First-principles data

formula	space group	system	expt.	theory	remark	m_e* [m_0]
Al3PSb2	I-4m2	[001]–[100] shear strain: +3.38%	-	PBEsol	-	0.17
sphalerite (ZnS)	-	uniaxial strain ε = +1.5% along [001]	unstrained ZnS (cubic, F-43m): electron mass = 0.34 m_e	LDA	-	0.17
ZrSiC2	P3m1	-	-	LDA	doubtful	0.24
RbICl2	R-3m	lattice parameters set to CsICl2 values	-	PBEsol	-	0.87
KSe3Br	R3m	-	-	PBEsol	doubtful	1.41
K4Br3Cl	Pm-3m	-	-	r²SCAN+D3(BJ)	-	0.40
scandium aluminum nitride ScAlN2	P3m1	-	-	PBEsol	-	1.07
alpha-cristobalite SiO2	P41212	-	SiO2 (amorphous): electron mass = 0.5 m_e (film, tunnelling effective mass, thermally grown thin oxide, Fowler-Nordheim tunnelling)	PBE	-	0.53
YAlN2	P3m1	-1.5% biaxial strain in the (0001) plane	-	PBEsol	-	0.26
zinc selenide ZnSe	-	-	electron mass = 0.16 m_e (298 K, density-of-states)	PW91	-	0.09
rutile SnO2	P42/mnm	pressure: 12 GPa	SnO2 (P42/mnm) at ambient pressure: electron mass = 0.3 m_e (density-of-states)	LDA	-	0.21
InAl2P2As	I-4m2	-	-	PBE+D3(BJ)	doubtful	0.34
antifluorite Rb2Se	Fm-3m	biaxially strained by +2.4% in the (001) plane, cell otherwise fixed	-	PBE	-	0.32
BaSb2O6	P-31m	-	-	GLLB-SC	-	0.52
Pb2MgS2Se	P-3m1	-	-	rev-vdW-DF2	-	0.26
AlBN2	P-4m2	-	-	TPSS	-	0.41